bare, unpassivated (-111) surface of the monoclinic polymorph of HfO2, I atom (bonded to 2 Hf of the surface) of reacted SiI4 (split into I3Si (on Hf and O) and I (on Hf)), coverage 0.76 per nm² by r²SCAN ΔSCF on r²SCAN+rVV10 geometries (remark: not checked against measurements; other products may be lower) → I 3d5/2 binding energy shift relative to I bonded to Si in gas-phase SiI4 -2.56 eV, initial-state term of ΔE_B(I 3d5/2) relative to I attached to Si in SiI4 gas -1.46 eV, final-state contribution to the I 3d5/2 core-level shift relative to I bonded to Si in gas-phase SiI4 -1.10 eV